{"formula": "CoFe₄Ga", "sg": "Cm, #8", "xc": "r2SCAN", "net magnetic moment [μB per atom]": 2.06}
{"formula": "η-Mn3N2", "sg": "I4/mmm", "case": "(101) surface, 8.2 Å film", "xc": "PBEsol", "remark": "not the ground state; doubtful: the cells may be in different spin or electronic states, so their differences needn't come from the stated change", "net magnetic moment [μB per atom]": 0.13}
{"formula": "Mg2Cr2O7", "sg": "C2/m", "case": "(110) surface, 14.8 Å film", "xc": "HSE06", "net magnetic moment [μB per atom]": 0.18}
{"formula": "CoTa", "sg": "P6₃/mmc, #194", "case": "(10-10) surface, thickness t = 4.3 Å", "xc": "PBEsol", "net magnetic moment [μB per atom]": 0.36}
{"formula": "KPrTe₂", "sg": "R-3m, #166", "xc": "HSE06+SOC", "net magnetic moment [μB per atom]": 0.48}
{"formula": "Cl₄KOOs", "sg": "P-1, #2", "xc": "rev-vdW-DF2", "remark": "doubtful: it relaxed to a cell whose proportions differ from the given one's by over 8%", "net magnetic moment [μB per atom]": 0.13}
{"formula": "YFeF6", "sg": "Fm-3m", "case": "(110) surface, 8.7 Å film", "xc": "LDA+U", "net magnetic moment [μB per atom]": 0.61}
{"formula": "CuGeU", "sg": "P-6m2, #187", "case": "(11-20) surface, thickness t = 4.1 Å", "xc": "HSE06", "net magnetic moment [μB per atom]": 1.23}